Simulation summary

We ran B2GP-PLYP-D3(BJ)//ωB97X-D3(BJ) on gaseous MoH(CO)3⁺ (singlet, cation of: tricarbonylhydridomolybdenum) and found that its electronic energy of the triplet relative to the singlet is 0.52 eV.